Compound & System & Functional & Remark & Result \\
\hline
Co on the Rh site at the coincidence interface between RhAl(110) and O-terminated α-quartz SiO$_2$(0001) & interfacial solute density of one atom per 1.25 nm², 10:6 surface cells in coincidence at 0°, SiO$_2$ side strained by 0.9% and -1.1% & r²SCAN & not checked against measurements; an idealized interface, with no sites tried inside the SiO2; the partner has distorted & E$_{seg}$ at the most stable segregation site, relative to a substitutional site in bulk RhAl (negative if bound) -1.75 eV \\
substitutional Ni on the Al site at the Σ3 (112)[1-10] symmetric tilt grain boundary of CsCl-type RhAl & segregation site: most compressed Al, boundary area per solute atom = 0.87 nm² & r²SCAN & not checked against measurements & segregation energy relative to a substitutional site in bulk RhAl (negative = favorable segregation) 0.19 eV \\